- SiO2 glass, one CH4 molecule, at one cell's lowest site, centred 3 Å from the nearest atom of the undisturbed glass, closest contact H to O 2.44 Å, at rest: r²SCAN+rVV10 (remark: a learned potential made the glass) rigid-host harmonic frequency ω of guest mode 13 (in descending order of frequency) 170 cm⁻¹, rigid-host harmonic frequency ω of guest mode 14 (in descending order of frequency) 120 cm⁻¹, rigid-host harmonic frequency ω of guest mode 15 (in descending order of frequency) 80 cm⁻¹